Calculated properties

Task: estimate the PET-MAD-S 1.6 (machine-learned potential) result for a 2D form of InS.
Answer: maximum zone-centre vibrational frequency of the computational cell 321.6 1/cm

Q: What does PBE give for NaLi3F4 (space group Pm-3m)?
A: The maximum zone-centre vibrational frequency of the computational cell is 446.0 1/cm and the enthalpy of mixing ΔH_mix from the Fm-3m end members LiF and NaF is 69.57 meV/atom.

Task: estimate the LDA result for a sheet of WS2.
Answer: maximum zone-centre vibrational frequency of the computational cell 442.0 1/cm

Q: What does PBEsol give for HfSi3O8 (space group Immm, no. 71)?
A: The maximum zone-centre vibrational frequency of the computational cell is 935.6 1/cm.